Calculated properties

InGaZnO4 in a low-density amorphous state at 5.24 g/cm³, 24 In atoms, quenched structure 7, no defects by r2SCAN (remark: such values missed their lab check, which had only other elements; a learned potential made the glass) → absolute indium-115 quadrupolar coupling C_Q averaged over all indium atoms 206 MHz, average absolute ¹¹⁵In NQCC (C_Q) across the 4 sites bonded to 4 O atoms 282 MHz, average absolute ¹¹⁵In NQCC (C_Q) across the 14 sites bonded to 5 O atoms 195 MHz, average absolute ¹¹⁵In NQCC (C_Q) across the 6 sites bonded to 6 O atoms 182 MHz